Calculations on a surface Mo atom (bonded to H and 10 Mo, and to Si of the adsorbate; level with the adsorbate-free surface's top heavy atom) beside intact adsorbed SiH2 on bare Mo(110) (coverage 0.89 per nm²) with r2SCAN on r2SCAN+rVV10 geometries (remark: at best metastable, as a reacted form is lower) yield a Bader charge of Mo (ground state) of 0.12 e and a Bader charge of Mo (with the core hole, counting its charge) of -0.37 e.